DFT results

formula; symmetry; method; result
trigonal B2 Ga1 N1 Sb2; P3m1; GGA-PBEsol; bulk modulus 103 GPa
tetragonal Ge2 Ta1 Zn1; P4/mmm; r²SCAN; "volumetric mass density 9.934 g cm⁻³; ⟨dNN⟩ 2.786 Å; a-axis length 4.777 Å; cell parameter along the c axis 2.869 Å; average Ge-site bond length (12 nearest neighbors) 2.898 Å"